Calculated properties

titanium cobalt germanide TiCoGe [P6̄2m] by PBEsol+SOC → magnetic moment per atom 0.05 Bohr magnetons per atom
Ti-Ta-Mo-Al compound TiTaMoAl [F4̄3m] by r²SCAN → lattice parameter along the a axis 6.391 Å, mass density 8.951 g/cc, mean nearest-neighbour (NN) spacing 2.767 Å